Computed values

- clean Cu(111), surface Cu atom (bonded to 9 Cu, and to O of the adsorbate; 0.1 Å above the adsorbate-free surface's top heavy atom) beside intact adsorbed CF3COOH, coverage 1.14 per nm²: RPBE ΔSCF on r²SCAN+rVV10 geometries (remark: its lab check passed, but had no case like this) core-level Cu 2p3/2 binding energy (from the Fermi level, calibrated to one measured line) 932.47 eV, core-level Cu 2p3/2 binding-energy shift (relative to the substrate's own line) -0.34 eV